Computed values

- AgCu3 (C2/m, No. 12), under biaxial strain of +1.2% in the (001) plane: r2SCAN meta-GGA lattice constant a 8.808 Å, lattice constant b 2.705 Å, lattice constant c 4.509 Å, density 9.459 g/cm³, mean distance to the nearest neighbour 2.567 Å, shortest distance from Ag to its first shell of neighbours 2.629 Å